Calculated properties

Compound & Space group & Case & measured & Functional & Remark & Result \\
\hline
tetragonal ZnCu$_4$ & #87 & (110) slab, film thickness 12.3 Å & - & r²SCAN+D4 & doubtful: it includes the strain energy of another functional's geometry & surface energy 2.1 J/m2 \\
hexagonal HfS$_2$ & #186 & - & HfS2 (phase not stated): band gap 1.96 eV (single crystal, 298 K, indirect, E perpendicular to c, optical transmission) & LDA (VWN) & - & theoretical electronic band gap 0.8 eV \\
tetragonal GeS$_2$ & #137 & - & GeS2 (amorphous): optical gap 3.07 eV & LDA & - & theoretical electronic band gap 1.0 eV \\
gamma-Nb$_4$N$_3$ & #139 & (100) slab, film thickness 4.4 Å & - & PBEsol & - & mean nearest-neighbour distance 2.132 Å; slab thickness between the outermost nuclei 2.563 Å; shortest interatomic distance 2.111 Å \\